Simulation summary

With HSE, we obtain for a Si vacancy with 4 N in place of 4 C beside it near the interface of nitrided SiO2 on the polar faces of 4H-SiC (3.2 Å into the 4H-SiC from interface 1 (4H-SiC Si face (0001), SiO2 nitrided)) (remark: one site in one model; shallow levels aren't counted) a lowest-formation-energy charge state with the Fermi level at the valence band edge of 4H-SiC of 2 e and a defect charge state with the Fermi level at the conduction band edge of 4H-SiC of 0.00 e.